Computed values

Q: What does DFT-PBEsol give for SrCuMnTe3 in P2_1/m, No. 11?
A: The unit-cell parameter a is 8.411 Å, the b is 4.129 Å and the cell parameter along the c axis is 9.296 Å.

Task: estimate the DFT-r2SCAN result for Rb2LiAlF6 in P-3m1, No. 164.
Answer: unit-cell parameter a 5.861 Å and cell parameter along the c axis 4.900 Å